monoclinic TiTaGeSi3 [C2, no. 5], (13-1) surface | r²SCAN (remark: on the TaGeSi side of (13−1), next to Si and Ta, at a higher saddle than the lowest, with the bond at 1.24 Å) | r2SCAN transition-state energy for N2 dissociation: 0.60 eV
monoclinic ScTiCo2Si2 [P21/m, no. 11], (101) surface | r²SCAN (remark: on (101), next to Co, Sc, Si and Ti, at a higher saddle than the lowest, with the bond at 1.86 Å) | r2SCAN transition-state energy for N2 dissociation: 0.16 eV